Calculated properties

With RPBE, we obtain for a tantalum-on-lanthanum substitution (5-fold site) in tetragonal La2Bi (space group #139) (1 in 20) (remark: doubtful: it includes the strain energy of another functional's geometry) a substitution energy of 4.04 eV. With GGA-PBE, we obtain for a (11-20) slab of rhombohedral Al5PAs3Sb (space group #160) (6.1 Å film) (remark: doubtful: the gap is so narrow that the bands may be crossed or inverted) a calculated band gap of 0.13 eV. Calculations on a neutral N vacancy (site 2 of 4) in ZrTiN2 (space group Cmmm) (32-atom cell) with LDA yield a density of states within about 0.4 eV of the Fermi level of 0.405 states/eV per atom. Calculations on a two-dimensional crystal of AlGa5Se6 with GGA-PBE (remark: doubtful) yield an electron affinity of 3.83 eV. Calculations on rhombohedral MgAl7 (space group #166) with LDA yield a lattice constant a of 2.783 Å, a lattice constant c of 59.32 Å, a density of 2.669 g/cm³, a mean distance to the nearest neighbour of 2.783 Å and a mean distance from Mg to its 12 nearest neighbours of 2.877 Å. With RPBE, we obtain for a mercury-on-indium substitution in rhombohedral Cu2InAlO4 (space group #166) (1 in 4) (remark: doubtful: a missing or small moment may come from starting with too little spin, or none) a net spin moment of the cell of 0.000 μB and a largest spin moment on one atom of 0.000 μB. Calculations on monoclinic Nb4C3N2 (space group #12) with LDA (remark: doubtful: it includes the strain energy of another functional's geometry) yield an energy of mixing from Nb4N5 and Nb4C5 in the I4/m structure of 15.65 meV/atom. Calculations on a (100) slab of tetragonal HfSi4C5 (space group #82) (7.1 Å film) with GGA-PBE yield an electron affinity of 5.01 eV. With GGA-PBEsol, we obtain for a (11-20) slab of rhombohedral CaTlScN2 (space group #160) (6.8 Å film) an ionization energy of 3.75 eV. With r²SCAN, we obtain for trigonal BaCoO2 (space group #152) (remark: doubtful: it includes the strain energy of another functional's geometry) a formation energy of -1.92 eV/atom. Calculations on tetragonal WTaO4 (space group #113) with r²SCAN yield a calculated band gap of 0.00 eV. Calculations on a neutral N vacancy in wurtzite AlN (space group P63mc) (48-atom cell, Al-rich) with LDA (remark: doubtful: it includes the strain energy of another functional's geometry) yield a formation energy of 3.31 eV. Calculations on the (010) surface of RuCoCuAl3 (space group Amm2) (4.1 Å film) with GGA-PBE yield a calculated band gap of 0.00 eV. With r²SCAN, we obtain for a neutral native sulfur interstitial in Chevrel-phase lanthanum molybdenum sulfide (30-atom cell, from the pure elements) (remark: doubtful: it includes the strain energy of another functional's geometry) a formation energy of 1.85 eV. With GGA-PBE, we obtain for a (11-20) slab of trigonal CoNiCu (space group #156) (5.0 Å film) a density of states within about 0.2 eV of the Fermi level of 1.188 states/eV per atom, a spin polarisation near the Fermi level of -69.97 % and a largest spin moment on one atom of 1.880 μB. Calculations on a neutral hafnium antisite on the zirconium site in monoclinic Hf3ZrN4 (space group #8) (40-atom cell) with GGA-PBE yield a density of states within about 0.4 eV of the Fermi level of 0.250 states/eV per atom.